Calculated properties

Al2Zn9Y3 (C2/m, no. 12), cadmium-on-aluminum substitution, 1 out of 4
functional: PBEsol
density of electronic states g(E) within roughly 0.4 eV on either side of the Fermi level: 0.451 states/eV per atom

Al3Ir2Ca2 (C2/m, no. 12), neutral calcium-on-aluminum antisite defect (next to 2 Al and 4 Ir), 28 atoms/cell
functional: optB88-vdW
density of electronic states g(E) within roughly 0.4 eV on either side of the Fermi level: 0.484 states/eV per atom

Zr5Te6 (P-3m1), Y substituting for Zr (site 1 of 4), 1 in 15
functional: r2SCAN+SOC
density of electronic states g(E) within roughly 0.4 eV on either side of the Fermi level: 0.604 states/eV per atom

AlGaIn4Sb6 (Pmm2, no. 25)
functional: HSE03
remark: doubtful
density of electronic states g(E) within roughly 0.4 eV on either side of the Fermi level: 0.419 states/eV per atom

CuRh2Zr (P4/mmm, no. 123), neutral rhodium vacancy, 32 atoms/cell
functional: HSE06
remark: doubtful
density of electronic states g(E) within roughly 0.4 eV on either side of the Fermi level: 0.414 states/eV per atom

Hf3Zr3TiN8 (R-3m), neutral N vacancy (6-fold site), 60-atom cell
functional: r2SCAN
remark: doubtful
density of electronic states g(E) within roughly 0.4 eV on either side of the Fermi level: 0.220 states/eV per atom

cubic perovskite BaMoO3 (Pm-3m), Hf substituting for Mo, 1 in 8
functional: r2SCAN+SOC
density of electronic states g(E) within roughly 0.4 eV on either side of the Fermi level: 0.378 states/eV per atom

ZnPt7Ca2P3 (I-4m2, no. 119), neutral platinum vacancy (site 1 of 4), 26 atoms/cell
functional: MS0
density of electronic states g(E) within roughly 0.4 eV on either side of the Fermi level: 0.339 states/eV per atom

PdCoY2C (P4/mmm, no. 123)
functional: r2SCAN+rVV10
density of electronic states g(E) within roughly 0.4 eV on either side of the Fermi level: 0.455 states/eV per atom

Al2CuNiPt2Ti2 (P-4m2, no. 115), manganese-on-copper substitution, 1 out of 4
functional: HSE06
density of electronic states g(E) within roughly 0.4 eV on either side of the Fermi level: 0.350 states/eV per atom

Co4Pt5Ni (P4/mmm), Mn substituting for Co (site 2 of 2), 25% Mn
functional: SOGGA11
density of electronic states g(E) within roughly 0.4 eV on either side of the Fermi level: 1.272 states/eV per atom
spin polarization around the Fermi energy: -44.19 %
net μ_spin per cell: 11.97 μ_B
maximum local spin moment: 3.632 μ_B

BiInTi4N2 (P-6m2, no. 187), phosphorus-on-nitrogen substitution, 1 out of 8
functional: r2SCAN+rVV10
density of electronic states g(E) within roughly 0.4 eV on either side of the Fermi level: 0.632 states/eV per atom

ZnTa3C2 (P63/mmc, no. 194), boron-on-carbon substitution, 1 out of 16
functional: r2SCAN
density of electronic states g(E) within roughly 0.4 eV on either side of the Fermi level: 0.355 states/eV per atom

CuBe (Pm-3m, no. 221)
functional: PBEsol
density of electronic states g(E) within roughly 0.4 eV on either side of the Fermi level: 0.259 states/eV per atom

Pt5Sn2 (P4/mmm), Pd substituting for Pt (12-fold site), 1 in 20
functional: PBEsol
density of electronic states g(E) within roughly 0.4 eV on either side of the Fermi level: 0.277 states/eV per atom

Ru4VGe3 (I4/mmm, no. 139), neutral ruthenium vacancy, 32 atoms/cell
functional: GAM
density of electronic states g(E) within roughly 0.4 eV on either side of the Fermi level: 0.561 states/eV per atom
spin polarization around the Fermi energy: 22.68 %
net μ_spin per cell: 1.344 μ_B
maximum local spin moment: 0.777 μ_B